1. interstitial hydrogen just below the titanium (0001) surface, 1.9 hydrogen atoms per nm², in the most stable of the sites lying up to 2.15 Å under the surface: rev-vdW-DF2 (remark: magnetic, but relaxed without spin) h_H above the clean-surface top atomic plane -1.07 Å, H–Ti NN distance 2.04 Å, Bader charge on H -0.71 e
2. Al-terminated Al3Ti(110) with one Al atom in the surface plane replaced by H, H at the side of the vacancy, vacancy formation included: rev-vdW-DF2 h_H above the clean-surface top atomic plane 0.38 Å, H off-centering distance 1.83 Å, H–Al NN distance 1.71 Å, H–Ti NN distance 1.96 Å, Bader charge on H -0.70 e, maximum relaxation distance of any host atom 0.17 Å
3. saddle-point configuration for an inward H hop at the Ru(10-11) surface, weakest-bound H_ads of 7 per cell (10.6 atoms nm⁻²), between its minimum-energy sites on the surface and in the first 2.15 Å below, coadsorbates staying on the surface: rev-vdW-DF2 (remark: the saddle leads to a state with another adatom moved) h_H above the clean-surface top atomic plane -0.19 Å, H–Ru NN distance 1.66 Å, distance d_H–H to the nearest neighbouring H of the overlayer 2.12 Å, Bader charge on H -0.22 e
4. H_i beneath the ferromagnetic Ni(100) surface, 1.8 hydrogen atoms per nm², in the most stable of the sites lying up to 2.15 Å under the surface: rev-vdW-DF2 h_H above the clean-surface top atomic plane -1.71 Å, H–Ni NN distance 1.77 Å, Bader charge on H -0.15 e, slab magnetic moment change -0.7 μB